First-principles data

Formula  Space group  Case  Method  Remark  Log10 of the solubility in F atoms per host atom (100 °C)  Log10 of the solubility in F atoms per host atom (400 °C)  Log10 of the solubility in F atoms per host atom (800 °C)
TiC  Fm-3m  interstitial F, F takes a site of C and pushes that atom out, under 1 bar each of HF and H2, if no compound forms  r2SCAN meta-GGA  not checked against measurements  -29.2  -17.9  -12.6
Au  Fm-3m  F trapped at a vacancy, vacancies in equilibrium, under 1 bar each of HF and H2, if no compound forms  r2SCAN meta-GGA  not checked against measurements; it has a very soft mode at the vacancy, so its vibrations are rough  -24.6  -14.8  -10.1